{"compound": "MgLaCuP2", "space_group": "P3m1", "system": "(11-20) facet, film thickness 8.2 Å", "method": "PBEsol", "surface energy [J/m2]": 1.00}
{"compound": "HfWSi", "space_group": "Pnma", "system": "(100) facet, film thickness 3.4 Å", "method": "r²SCAN", "surface energy [J/m2]": 3.05}
{"compound": "HfZrCN", "space_group": "I-4m2", "system": "(100) surface, 11.5 Å film", "method": "PET-OMat-S (machine-learned potential)", "surface energy [J/m2]": 1.33}
{"compound": "thortveitite-type scandium pyrogermanate", "space_group": "C2/m", "system": "(110) facet, film thickness 15.4 Å", "method": "HSE06", "surface energy [J/m2]": 0.89}
{"compound": "La3Ni2Ge2", "space_group": "Immm", "system": "(010) facet, film thickness 8.6 Å", "method": "HSE06", "remark": "doubtful: it includes the strain energy of another functional's geometry", "surface energy [J/m2]": 1.09}
{"compound": "SrMnTeO6", "space_group": "P312", "system": "(11-20) facet, film thickness 10.2 Å", "method": "BEEF-vdW", "remark": "doubtful: it includes the strain energy of another functional's geometry", "surface energy [J/m2]": 1.14}
{"compound": "Mg2BiN", "space_group": "R-3m", "system": "(11-20) surface, 9.9 Å film", "method": "PBEsol", "surface energy [J/m2]": 1.16}
{"compound": "LuBiO3", "space_group": "Pnma", "system": "(100) surface, 9.1 Å film", "method": "r²SCAN", "surface energy [J/m2]": 0.99}
{"compound": "Zr2Ni3CuGa2", "space_group": "P3m1", "system": "(11-20) facet, film thickness 10.2 Å", "method": "HSE06", "remark": "doubtful: it includes the strain energy of another functional's geometry", "surface energy [J/m2]": 2.04}
{"compound": "BaAg2", "space_group": "P6/mmm", "system": "(11-20) facet, film thickness 9.6 Å", "method": "optB88-vdW", "remark": "doubtful: it includes the strain energy of another functional's geometry", "surface energy [J/m2]": 0.73}
{"compound": "Hf3Fe2Cu", "space_group": "P4/mmm", "system": "(110) facet, film thickness 6.6 Å", "method": "r²SCAN+rVV10", "surface energy [J/m2]": 2.45}
{"compound": "Zr3O", "space_group": "P6322", "system": "(11-20) facet, film thickness 5.6 Å", "method": "r²SCAN", "surface energy [J/m2]": 2.20}
{"compound": "Mg2CdZnSe4", "space_group": "P3m1", "system": "(11-20) facet, film thickness 6.3 Å", "method": "HSE06", "surface energy [J/m2]": 0.38}
{"compound": "Li2ZrF6", "space_group": "P-31m", "system": "(11-20) surface, 5.0 Å film", "method": "PBEsol", "surface energy [J/m2]": 0.42}
{"compound": "Pt3Ag2", "space_group": "P-3m1", "system": "(10-10) facet, film thickness 9.5 Å", "method": "r²SCAN", "surface energy [J/m2]": 1.73}
{"compound": "IrGa2", "space_group": "P-62m", "system": "(10-10) facet, film thickness 6.1 Å", "method": "HSE06", "remark": "doubtful: it includes the strain energy of another functional's geometry", "surface energy [J/m2]": 1.46}